compound & system & theory & remark & result \\
\hline
amorphous In2O3 & O atom (bonded to 4 In; 3.87 Å from the defect) at interstitial H (charge -1; as a hydroxyl; nearest metals In at 2.5 Å, In at 2.6 Å, In at 2.7 Å, In at 2.8 Å and In at 2.9 Å) & r²SCAN & not checked against measurements; a learned potential made the glass; it may ionize in a larger cell; metals trap two of the electrons, and in HSE06 such forms are almost never as stable as charge +1; includes a lasting rearrangement of the glass; without the cell's charged background, about 0.2 eV higher per unit of positive charge; with the core hole its sign may differ & ΔE$_{B}$(O 1s, initial state) with respect to the pristine-film O average 0.37 eV; initial-state O 1s core-level shift (CLS) from the same atom's binding energy in the pristine structure 0.42 eV \\
CH$_{2}$CH$_{2}$I adsorbed on CO-precovered Mo(110) with 10.7 CO per nm² & cell cross-section 1.12 nm^2 & r2SCAN+rVV10//rev-vdW-DF2 & the same calculation in rev-vdW-DF2 missed its lab check on clean surfaces & formation energy w.r.t. CH$_{4}$(g) + HI(g) + H$_{2}$(g) 2.02 eV \\
monoclinic (P21/c) ZrO2 with Ho on 6.25% of the cation sites and compensating vacancies on 1.56% of the O sites & stress-free, one quasi-random Zr30Ho2O63 cell & r2SCAN+rVV10 & - & effective CN of Ho 6.8; mean bond distance of Ho to its bonded neighbours 2.272 Å; effective CN of Zr 6.6; mean bond distance of Zr to its bonded neighbours 2.138 Å; effective CN of O 3.4; mean bond distance of O to its bonded neighbours 2.145 Å \\
beta-Ga$_{2}$O$_{3}$ & $\mathrm{Li_{Ga}}$ center, charge 0, spin 1, on the Ga site with 4 O at a mean 1.84 Å, about C1 symmetry, nucleus: Ga with 4 O at 1.82 to 1.89 Å, 3.54 Å from the atom with the most spin & HSE06 & the isotropic part lacks core polarization & isotropic hf interaction constant a of ⁶⁹Ga -40.2 MHz; axial hyperfine coupling constant b of ⁶⁹Ga (with A∥ = a + 2b) 0.67 MHz \\
amorphous InGaZnO$_{4}$ with 6.9 OH/nm² & band of the Al-O stretch of OH bonded to Al and In (one mode per cell) at the reacting site before the step O-AlCl2* + H2O → O-AlCl(OH)* + HCl (earlier: AlCl3 monomer binds at O-H and loses Cl as HCl), supercell cross-section 1.2 nm² & PBEsol & not checked against measurements; one small patch, and a learned potential made the glass & integrated IR absorption intensity per cell, polarised along the surface normal 45 km/mol \\
Al$_{2}$O$_{3}$ film on the Si(001) substrate & Si atom (bonded to 1 H at 1.67 Å and 4 Si at 2.35 to 2.53 Å; bonded to the added H; 8.4 Å into the Si from the interface) at interstitial H (charge -1; 7.4 Å into the Si from the interface) in a stack & r2SCAN ΔSCF on HSE06 geometries & atoms' shifts narrowly missed their lab check; one small model of the interface; the frozen core made Si's shifts 12% too large in test molecules & Si 2p core-level shift relative to the same atom in the defect-free structure -0.48 eV \\
O vacancy near the interface of an amorphous HfO$_{2}$ layer on a WS$_{2}$ monolayer & depth 4.3 Å in a-HfO$_{2}$ from interface 2, 4-fold Hf-coordinated site, E$_{F}$ = E$_{V}$(1L-WS$_{2}$), O$_{2}$ molecule as reference & HSE06+D3(BJ) & one site in one model; includes a wider rearrangement of the stack; not converged with the cell's size; a lower structure may be missing; not checked against measurements & E$_{f}$ (q = +2) 0.20 eV \\
the reaction HCOOH* → CHOH* + O* on Ru(10-15) precovered with 0.6 cymene per nm² & 1.69 nm² cell, cymene: p-cymene & r2SCAN+rVV10//rev-vdW-DF2 & the same calculation in rev-vdW-DF2 missed its lab check on clean surfaces' barriers; the barrier may be far too high, as the path may not begin at the reactant's lowest pose; the search may have missed a lower arrangement of the layer & transition-state energy relative to the separately adsorbed products 1.52 eV \\